formula & symmetry & method & result \\
\hline
AlAs$_{1-x}$P$_x$ (x = 0.875)–GaAs heterointerface, strained to GaAs (001) & - & HSE06+SOC & CBO (GaAs relative to AlAs$_{0.125}$P$_{0.875}$) 0.293 eV; VBO (AlAs$_{0.125}$P$_{0.875}$ relative to GaAs) -0.853 eV; computed band gap E$_g$ of AlAs$_{0.125}$P$_{0.875}$ 1.86 eV; computed band gap E$_g$ of GaAs 1.30 eV \\
monoclinic BaY$_2$F$_8$ & C2/m & evGW0 from r²SCAN & minimum direct band gap (evGW0) 12.18 eV \\
Pnma Sb2S3(100) on R-3m Bi2Te2Se(0001) & - & r²SCAN+rVV10 with HSE06 band edges & VBO (Sb$_2$S$_3$ relative to Bi$_2$Te$_2$Se) -0.310 eV; CBO (Sb$_2$S$_3$ relative to Bi$_2$Te$_2$Se) 1.18 eV \\
P-3m1 Cs2PtC2(10-10) on P-3m1 MgBe2N2(0001) & - & r²SCAN+rVV10 & work per unit area to separate the interface into two free surfaces 0.246 J/m2; shortest film–substrate distance 3.39 Å; potential step due to the interface dipole -0.376 eV \\